{"formula": "O-doped GaAs (F-43m, 6.25% of As sites substituted, 1.4×10²¹ cm⁻³)", "case": "without spin-orbit coupling, periodic arrangement of neutral dopant atoms, undoped bulk r2SCAN cell dimensions", "xc": "r2SCAN", "remark": "not checked against measurements; its carriers are neither clearly free nor bound; the conduction band edge is ill-defined", "shift on doping of the lowest level into which the conduction band edge splits [eV]": -1.158, "spectral weight of the lowest level into which the conduction band edge splits [%]": 57, "shift on doping of the second-lowest level into which the conduction band edge splits [eV]": 0.862, "spectral weight of the second-lowest level into which the conduction band edge splits [%]": 27, "shift on doping of the third-lowest level into which the conduction band edge splits [eV]": 1.352, "spectral weight of the third-lowest level into which the conduction band edge splits [%]": 11}
{"formula": "interstitial hydrogen in amorphous indium gallium zinc oxide (In:Ga:Zn = 1:3:6)", "xc": "DD-PBE0", "remark": "a learned potential made the glass; not checked against measurements; in r2SCAN it would probably ionise first at some sites", "standard deviation over sites of the lowest single-hop barrier (charge -1, H moves among the metals) [eV]": 0.40}
{"formula": "amorphous InGaZnO4 (cooled at 3 K/ps)", "case": "O atom (bonded to 2 In and 2 Ga at 1.91 to 2.42 Å), defect-free, quenched sample 3", "xc": "r²SCAN with semicore states", "remark": "such values missed their lab check; a learned potential made the glass", "quadrupole coupling C_Q of ¹⁷O [MHz]": -4.03}
{"formula": "1T-hafnium disulfide", "case": "Al in an interstitial position, under the most favourable growth conditions for the dopant, Δμ_Al = -0.38 eV relative to the elemental phase", "xc": "r²SCAN+rVV10 with HSE06 band edges + a hydrogenic model with r²SCAN's band mass", "remark": "a lower state may be missing; not checked against measurements", "formation energy with Fermi level at valence band top (charge +2) [eV]": -2.09, "formation energy with Fermi level at valence band top (charge +1) [eV]": -0.33, "formation energy with Fermi level at valence band top (charge 0) [eV]": 1.50}
{"formula": "C2H5* dissociation into CH3CH* and H* on the Si-terminated C49-TiSi2(021) surface (a < c < b)", "xc": "r²SCAN+rVV10//rev-vdW-DF2", "remark": "not checked against measurements", "reaction energy (each species adsorbed separately) [eV]": 0.48}
{"formula": "InAs (indium arsenide)", "case": "Mg on the In site", "xc": "DD-RSH-CAM + a hydrogenic model with r²SCAN's band mass", "remark": "spin-orbit coupling matters here, and is left out; this method missed its lab check", "transition level above valence band (0/-1) [eV]": 0.02, "transition level below conduction band (0/-1) [eV]": 0.51}
{"formula": "amorphous phase of In-Ga-Zn-O with 1:4:1 cation stoichiometry", "case": "Ga atom (neighbours O at 1.81, 1.83, 1.83 and 1.86 Å; nearest metal Zn at 3.07 Å; 4.37 Å from the defect) at an O vacancy (charge +1; the missing O was bonded to 2 Ga and 1 Zn; nearest metals Zn at 1.8 Å, Ga at 1.8 Å, Ga at 2.3 Å, Zn at 3.5 Å and In at 3.6 Å)", "xc": "r2SCAN", "remark": "a learned potential made the glass; this form is never the stable one in HSE06", "net s spin on the atom (in its PAW sphere) [electrons]": 0.003, "net p spin on the atom (in its PAW sphere) [electrons]": 0.003, "net d spin on the atom (in its PAW sphere) [electrons]": 0.001}
{"formula": "amorphous In-Ga-Zn oxide (In:Ga:Zn = 5:1:6)", "case": "In atom (bonded to 5 O; to 4 O without the defect; 3.22 Å from the defect) at interstitial H (charge -1; as a hydroxyl; nearest metals Zn at 2.4 Å, Ga at 2.5 Å, Zn at 2.6 Å, In at 2.8 Å and In at 3.0 Å)", "xc": "HSE06 on r²SCAN geometries", "remark": "such values missed their lab check, which had only other elements; a learned potential made the glass; it may ionize in a larger cell; metals trap two of the electrons, and in HSE06 such forms are almost never as stable as charge +1", "quadrupole coupling C_Q of ¹¹⁵In [MHz]": 209}
{"formula": "Zn-Hf co-doped wurtzite AlN with 8.33% Zn and 8.33% Hf on the cation sites", "case": "(0001) monodomain film, in-plane biaxial strain +2%, a single quasi-random Al40Zn4Hf4N48 configuration", "xc": "LDA", "remark": "not checked against measurements", "piezoelectric constant e33 [C/m²]": 2.45, "piezoelectric constant e31 [C/m²]": -0.62, "piezoelectric constant e15 [C/m²]": -0.22, "piezoelectric constant e31,f of a clamped film [C/m²]": -1.78}
{"formula": "pre-reaction complex of the gas-phase ligand exchange TaCl5 + Al(C2H5)3 → Ta(C2H5)Cl4 + Al(C2H5)2Cl", "case": "multiplicity: singlet", "xc": "ωB97M-V//ωB97X-D3(BJ)", "remark": "not checked against measurements", "enthalpy at 298 K relative to the separated reactants [kJ/mol]": -38.9}
{"formula": "Si–N bond cleavage by aqueous HF2⁻ in the silicon nitride cluster model Si(NHSiH3)2(OH)-NHSiH3", "case": "plus 3 explicit H2O, etchant conc. 1 M, proceeding associatively on a path other than the lowest found", "xc": "DLPNO-CCSD(T)/CBS//B3LYP-D4 plus ωB97M-V/SMD solvation", "remark": "this method missed its lab check; ωB97M-V's Si-N barriers are far below those from measured etch rates", "Gibbs energy barrier at 25 °C (largest rise from the reactants or any minimum reached first) [kJ/mol]": 73.1}
{"formula": "O vacancy defect near the interface of an amorphous Al2O3 film with a β-Ga2O3(-201) substrate", "case": "distance to interface 2 = 1.0 Å, in a-Al2O3, Al coordination number 3", "xc": "HSE06", "remark": "one site in one model; a metastable level; this method missed its lab check; includes rebonding", "vertical level above valence band of β-Ga2O3 (charge 0 to +1) [eV]": 1.77, "relaxation energy after the vertical transition (charge 0 to +1) [eV]": 2.25, "mass-weighted displacement ΔQ between the charge states (+1/0) [amu^½ Å]": 5.2}
{"formula": "the reaction Ru(PhEt)(chd)* + O* → Ru(cyclo[CH2CHCHCHCHCH])(PhEt)* + OH* on Ru(0001)", "case": "PhEt: ethylbenzene, chd: 1,3-cyclohexadiene", "xc": "rev-vdW-DF2", "remark": "this method puts whole depositions too far uphill", "reaction energy (each species adsorbed separately) [eV]": -1.47}
{"formula": "ferroelectric lithium tantalate", "sg": "R3c, rhombohedral", "case": "Zn in an interstitial position", "xc": "r²SCAN with HSE06 band edges", "remark": "a lower state may be missing; the guest may have taken a host atom's site; such peaks were too low in GaN", "emission peak if radiative (hole capture at charge +1) [eV]": 4.30}
{"formula": "the gas-phase oxidative addition Ir(acac) + SiH2Cl2 → Ir(SiH2Cl)(acac)Cl", "case": "acac: acetylacetonate", "xc": "PBE0-D3(BJ)//ωB97X-D3(BJ)", "remark": "the same calculation in ωB97M-V missed its lab check on transition metals' reaction enthalpies", "reaction enthalpy at 298 K [kJ/mol]": -249.6}
{"formula": "the gas-phase dissociative ionization e⁻ + ICl → I + Cl⁺ + 2 e⁻", "xc": "CCSD(T)//ωB97X-D3(BJ)", "remark": "not checked against measurements", "thermochemical threshold energy at 0 K [eV]": 14.94}
{"formula": "antipolar Pbca Hf0.5Zr0.5O2 co-doped with 6.25% Y and 6.25% Gd on the cation sublattice and charge-compensated by 3.12% vacancies on the O sublattice", "case": "zero stress, one Hf14Zr14Y2Gd2O62 special quasirandom structure (SQS)", "xc": "r2SCAN", "remark": "not checked against measurements", "energy relative to the polar Pca21 phase [meV per formula unit]": -0.9}
{"formula": "the gas-phase ion-pair formation e⁻ + TiEtCl → TiEt⁺ (rearranged) + Cl⁻ + e⁻", "xc": "ωB97M-V//ωB97X-D3(BJ)", "remark": "not checked against measurements", "thermochemical threshold energy at 0 K [eV]": 7.34}
{"formula": "gas-phase reaction BiMe → Bi + Me", "xc": "r²SCAN-D4//PBE0-D3(BJ)", "remark": "not checked against measurements", "bond dissociation enthalpy at 298 K [kJ/mol]": 155.5}
{"formula": "the gas-phase ion-pair formation e⁻ + SiH(NH2)2 → SiH(NH2)⁺ + NH2⁻ + e⁻", "xc": "ωB97M-V//ωB97X-D3(BJ)", "remark": "not checked against measurements", "thermochemical threshold energy at 0 K [eV]": 10.47}
{"formula": "the gas-phase dissociative ionization e⁻ + ZrF4(SMe2) → ZrF3(SMe2) + F⁺ + 2 e⁻", "xc": "r²SCAN-D4//ωB97X-D3(BJ)", "remark": "not checked against measurements", "thermochemical threshold energy at 0 K [eV]": 24.22}
{"formula": "(110)-oriented germanium in which every top surface atom carries one H atom", "case": "etch step (*Ge)(*GeH)2GeH + MeOH(g) → (*Ge)(*GeH)2Ge(OCH3) + H2(g) (MeOH replacing H), lateral cell size: 1.36 nm²", "xc": "transition-state theory on rev-vdW-DF2//r²SCAN+rVV10", "remark": "r2SCAN+rVV10 missed its lab check on barriers", "log10 of the rate of crossing the barrier in s⁻¹ (from the gas at 1 Torr, per free site, 25 °C)": -19.5, "log10 of the rate of crossing the barrier in s⁻¹ (from the gas at 1 Torr, per free site, 250 °C)": -10.1, "log10 of the rate of crossing the barrier in s⁻¹ (from the gas at 1 Torr, per free site, 600 °C)": -5.0, "log10 of the rate constant of crossing the barrier in s⁻¹ (from the adsorbed state, 25 °C)": -12.8, "log10 of the rate constant of crossing the barrier in s⁻¹ (from the adsorbed state, 250 °C)": -2.4}
{"formula": "amorphous In-Zn-O with In:Zn = 2:1", "case": "O atom (bonded to 3 In; to 4 In without the defect; 1.77 Å from the defect) at interstitial H (charge +1; as a hydroxyl; nearest metals In at 2.4 Å, In at 2.7 Å, In at 2.8 Å, In at 2.9 Å and In at 3.3 Å)", "xc": "LAK on r²SCAN geometries", "remark": "such values missed their lab check; a learned potential made the glass", "quadrupole coupling C_Q of ¹⁷O [MHz]": 2.81}
{"formula": "single Sb_Rh defect on a site 0.7 Å under the stepped (211) surface of Rh", "xc": "RPBE on rescaled rev-vdW-DF2 geometries", "remark": "the same calculation in rev-vdW-DF2 missed its lab check on pure metals", "substitution energy (Sb taken from gaseous SbH3 minus 3/2 H2, Rh returned to solid Rh) [eV]": -2.84, "segregation energy (from the like site 4.5 Å deep, negative if this site is favored) [eV]": -1.64}
{"formula": "surface reaction Ta(NH3)F3(a) → Ta(NH2)F3(a) + H(a) on the N termination of ε-TaN(10-11)", "xc": "RPBE//rev-vdW-DF2", "remark": "this method puts whole depositions too far uphill", "reaction energy (each species adsorbed separately) [eV]": -1.47}
{"formula": "gas-phase dissociative ionization e⁻ + Co(allyl)(CO)3 → Co(allyl)(CO)2⁺ + CO + 2 e⁻", "xc": "B2GP-PLYP-D3(BJ)//ωB97X-D3(BJ)", "remark": "not checked against measurements; the double hybrid and the other functionals disagree; spin-contaminated", "thermochemical threshold energy at 0 K [eV]": 9.62}
{"formula": "monoclinic hafnium oxide", "sg": "P21/c, monoclinic", "case": "Fe in an interstitial position, charge -1, spin 1/2, about C1 symmetry, nucleus: Hf with 7 O at 2.05 to 2.30 Å and 1 Fe at 2.62 Å, 2.62 Å from the atom with the most spin", "xc": "PBEsol on HSE06 geometries", "remark": "hardly checked against measurements for such a metal; the orbital term is left out, and may be large; the isotropic part lacks core polarization", "isotropic ¹⁷⁷Hf hyperfine coupling a [MHz]": -5.15, "axial ¹⁷⁷Hf hyperfine coupling b (A∥ = a + 2b) [MHz]": -0.82}
{"formula": "gas-phase dissociative ionization e⁻ + BMe2(OEt) → BMe(OEt) + CH3⁺ + 2 e⁻", "xc": "ωB97M-V//ωB97X-D3(BJ)", "remark": "not checked against measurements", "thermochemical threshold energy at 0 K [eV]": 14.18}
{"formula": "pristine RuAl (110) facet", "case": "C atom (bonded to 3 C, and to Ru of the surface) of intact adsorbed Pt(MeCp)Me3, θ = 1.00 nm⁻²", "xc": "PBEsol ΔSCF on r²SCAN+rVV10 geometries", "remark": "its lab check passed, but had no case like this; partly dissociated, with a bond stretched by over 18%; at best metastable, as a reacted form is lower", "core-level C 1s binding energy (from the Fermi level, calibrated to one measured line) [eV]": 284.36}
{"formula": "gaseous Al(CH2Ph)Cl2", "case": "name: (benzyl)dichloroaluminium", "xc": "binary-encounter-Bethe (BEB) theory on Hartree-Fock orbitals with an ωB97M-V threshold", "remark": "not checked against measurements", "total electron-impact ionization cross section at 70 eV [Å²]": 23.2, "total electron-impact ionization cross section at 100 eV [Å²]": 22.4, "total electron-impact ionization cross section at 200 eV [Å²]": 17.5, "total electron-impact ionization cross section at 500 eV [Å²]": 10.2, "total electron-impact ionization cross section at 1000 eV [Å²]": 6.13}
{"formula": "N(CH3)3 adsorbed on Al-terminated θ-CuAl2(001)", "xc": "optB88-vdW//rev-vdW-DF2", "remark": "the same calculation in rev-vdW-DF2 missed its lab check", "adsorption energy (negative if bound) [eV]": -1.04, "formation energy (against CH4(g), NH3(g) and H2(g)) [eV]": 1.57}
{"formula": "the gas-phase dissociative electron attachment e⁻ + GeH2F → GeHF + H⁻", "xc": "PBE0-D3(BJ)//ωB97X-D3(BJ)", "remark": "not checked against measurements", "thermochemical threshold energy at 0 K [eV]": 1.28}